Simulation summary

compound; space group; case; method; avg. NN distance rNN [angstrom]; film thickness (nucleus to nucleus) [angstrom]; minimum atomic pair distance r_min [angstrom]
Co7Cu; Imm2; (100) surface, 4.9 Å slab; r2SCAN meta-GGA; 2.380; 3.729; 2.352